## Ir10CuPd (space group P-6m2)
PBEsol results
ρ: 20.71 g/cc
mean nearest-neighbour distance: 2.673 angstrom
length of lattice vector a: 2.715 angstrom
c lattice constant: 26.28 angstrom
mean distance between the iridium site and the 12 closest atoms: 2.703 angstrom

## Pd2Ni5Mn (space group I4/mmm, No. 139)
PET-OMat-S (machine-learned potential) results
lowest q = 0 optical phonon frequency ν_opt (minus sign if imaginary): 122.6 cm^-1

## GaZnNO (space group Pca21, No. 29), uniaxial strain ∥ [100]: +3%, transverse dimensions constant
HSE06 results
calculated minimum direct energy gap: 2.482 eV

## Ca3SeO6 (space group R-3, No. 148)
WC results
direction-averaged hole mass mh (harmonic mean): 2.215 m₀

## TiRb2ClBr5 (space group I4mm, No. 107)
rSCAN results
calculated band gap: 1.8 eV

## Zn4BeSe5 (space group I-4, No. 82)
GLLB-SC results
calculated band gap: 2.9 eV

## AlPtZr (space group P-62m, No. 189)
HSE12s+SOC results
calculated band gap: 0.0 eV

## Hf4ZrSe10, sheet, +0.75% biaxial strain in its plane
PBEsol results
direction-averaged hole mass mh (harmonic mean): 0.167 m₀
strain energy Es: 1.142 meV atom⁻¹
average in-plane stress (tensile positive): 0.611 N/m

## YCo2Mg3 (space group P6/mmm)
HSE03 results
stiffness matrix element C44: 44.84 GPa
highest spin magnetic moment among all atomic sites: 1.907 μ_B

## BiCdCsBr6 (space group P312, No. 149)
PBEsol results
lowest q = 0 optical phonon frequency ν_opt (minus sign if imaginary): 21.95 cm^-1
mean clamped-ion dielectric constant: 3.493
orientationally averaged refractive index in the long-wavelength limit: 1.869
refractive index difference ne − no: -0.213

## YScZr6Cu4 (space group I4mm)
HSE06 results
calculated band gap: 0.0 eV

## Ge3AsO4F3 (space group R3), at 8 GPa
HSE06 results
calculated band gap: 4.5 eV

## HoSCl (space group Pmmn, No. 59), +1.5% [001] uniaxial strain
EV93 results
total magnetic moment per atom: 1.3 μB/atom

## W2S3Se (space group R3m)
r2SCAN results
remark: doubtful: it includes the strain energy of another functional's geometry
E_form: -0.8 eV atom⁻¹

## In9AgNi5 (space group P31m, No. 157)
PBEsol results
stiffness matrix element C33: 208.9 GPa
stiffness matrix element C44: 52.77 GPa
polycrystalline Poisson's ratio ν (Hill average): 0.296
polycrystalline longitudinal sound velocity: 4.395 km s⁻¹
isotropic aggregate VS: 2.368 km s⁻¹
θD from the mean sound velocity: 300.4 K

## TaHfGe (space group I4/mmm, No. 139)
MS2 results
density of states N(E) averaged over approximately EF ± 0.2 eV: 0.449 states/eV per atom